First-principles data

PBEsol predicts that MgInF<sub>6</sub> (magnesium indium fluoride) in Fm-3m, cubic has a ΔH<sub>f</sub> of -2.44 eV per atom.

PBEsol predicts that Zr<sub>2</sub>MoIn intermetallic in P4/mmm, tetragonal has a ΔH<sub>f</sub> of -0.26 eV per atom.

PET-MAD-S 1.6+D3(BJ) (machine-learned potential) gives KNaMg<sub>2</sub>P<sub>2</sub> (potassium sodium magnesium phosphide) in P4mm, tetragonal a ΔH<sub>f</sub> of -0.80 eV per atom.

LDA gives Mg2CuIn in Cmmm a ΔH<sub>f</sub> of 0.01 eV per atom.

PBEsol predicts that In<sub>2</sub>Ga<sub>2</sub>AlN<sub>5</sub> (indium gallium aluminum nitride) in R3m, rhombohedral has a ΔH<sub>f</sub> of -0.43 eV per atom.

PBEsol gives Sr2CuPbTe4 in P2/m a ΔH<sub>f</sub> of -0.74 eV per atom.

r2SCAN+D3(BJ) predicts that half-Heusler LiCaP in F-43m has a ΔH<sub>f</sub> of -1.12 eV per atom.

SOGGA predicts that LiGaSe<sub>2</sub> (lithium gallium selenide) in I-42d, tetragonal (remark: doubtful: it includes the strain energy of another functional's geometry) has a ΔH<sub>f</sub> of -0.84 eV per atom.

WC predicts that MoHfSi<sub>2</sub>C<sub>4</sub> in P3m1, trigonal (remark: doubtful: it includes the strain energy of another functional's geometry) has a ΔH<sub>f</sub> of 0.07 eV per atom.

r2SCAN predicts that Sr<sub>2</sub>ScTaO<sub>6</sub> (strontium scandium tantalum oxide) in P4/mmm, tetragonal has a ΔH<sub>f</sub> of -3.46 eV per atom.

r2SCAN predicts that Cd<sub>3</sub>HgTe<sub>4</sub> (cadmium mercury telluride) in Amm2, orthorhombic has a ΔH<sub>f</sub> of -0.43 eV per atom.

r2SCAN predicts that Nb<sub>2</sub>CSi in P6<sub>3</sub>/mmc, hexagonal has a ΔH<sub>f</sub> of -0.64 eV per atom.